{"compound": "γ-In₂S₃", "space_group": "P3̄m1", "system": "isolated sheet, 2-layer slab", "method": "HSE06@PBE", "calculated direct band gap [eV]": 1.756, "experiment": "bulk In2S3 (β, I41/amd): smallest direct gap 2.03 eV (300 K, optical)"}
{"compound": "KNaTe", "space_group": "Pnma", "method": "PBEsol+D3(BJ)", "remark": "doubtful: it includes the strain energy of another functional's geometry", "heat of formation [eV atom⁻¹]": -0.99}